Calculated properties

α-cristobalite SiO2(101) with 4.9 single silanols per nm², Hf atom (in Cl3H2HfO2Y; bonded to O and 3 Cl) of the adsorbed product of the step Y-O-H* + HfCl4 → Y-O-HfCl3* + HCl (earlier: YCp3 binds at O-H and loses Cp as CpH, then H2O replaces the grafted group's Cp with OH, releasing CpH (twice)), coverage 0.61 per nm² by r2SCAN ΔSCF on r2SCAN+rVV10 geometries (remark: not checked against measurements; one OH had gained or lost an atom beforehand, which the equation doesn't show; the product may have lower forms; less sure for a transition metal in a compound) -> core-level Hf 4f7/2 binding-energy shift (relative to Hf bonded to 4 Cl in gaseous HfCl4) -1.40 eV, initial-state part of the Hf 4f7/2 shift (relative to Hf bonded to 4 Cl in gaseous HfCl4) -0.90 eV, final-state (screening) part of the Hf 4f7/2 shift (relative to Hf bonded to 4 Cl in gaseous HfCl4) -0.50 eV